First-principles data

[r²SCAN] WCrNi in Imma, no. 74, biaxially strained by -1% in the (010) plane (remark: doubtful): E_strain = 3.330 meV per atom
[MACE-MPA-0 (machine-learned potential)] YCu₂Sn₂ in P4/nmm, no. 129, +2% (001) biaxial strain, out-of-plane dimension fixed: E_strain = 7.836 meV per atom, mean in-plane stress (negative in compression) = 2.843 GPa
[MS-B86bl] Be₃Hg₃SeTe₅ in P3m1, no. 156, uniaxial strain ε = -1% along [0001]: E_strain = 0.820 meV per atom, uniaxial tensile stress (negative in compression) = -0.936 GPa
[MACE-MPA-0 (machine-learned potential)] LaRh₂O₆ in P3̄1m, no. 162, biaxially strained by -1.2% in the (101̄0) plane: E_strain = 2.300 meV per atom, mean in-plane stress (negative in compression) = -2.260 GPa
[GGA-PBEsol] Cs2AgBiBr6 in Fm-3m, +1% biaxial strain in the (111) plane: E_strain = 0.639 meV per atom, mean in-plane stress (negative in compression) = 0.311 GPa
[PET-MAD-S 1.6+D3(BJ) (machine-learned potential)] LiAgB₂S₄ in I4̄, no. 82, strained +3.38% in shear between [110] and [001]: E_strain = 2.516 meV per atom, stress in shear = 1.572 GPa
[SevenNet-0 (machine-learned potential)] Mn₆FeInO₂ in Fm3̄m, no. 225, biaxially strained by -3.6% in the (001) plane: E_strain = 32.09 meV per atom, mean in-plane stress (negative in compression) = -8.916 GPa
[PET-OMat-S (machine-learned potential)] monoclinic aluminum niobate, uniaxial strain ε = -1.6% along [010]: E_strain = 2.652 meV per atom, uniaxial tensile stress (negative in compression) = -4.193 GPa
[MACE-MPA-0 (machine-learned potential)] Ni2Ge in P4/nmm, -1% biaxial strain in the (001) plane: E_strain = 1.930 meV per atom, mean in-plane stress (negative in compression) = -2.528 GPa
[EAM (force field)] Ta3Mo5 in Imm2, -1% biaxial strain in the (100) plane: E_strain = 3.710 meV per atom, mean in-plane stress (negative in compression) = -3.625 GPa
[EAM (force field)] L11 PtCu in R-3m, -0.5% uniaxial strain along [11-20]: E_strain = 0.138 meV per atom, uniaxial tensile stress (negative in compression) = -0.693 GPa
[r2SCAN+D3(BJ)-ATM] HP3-silicon disulfide, strained +1.2% in shear between [110] and [001]: E_strain = 0.393 meV per atom, stress in shear = 0.482 GPa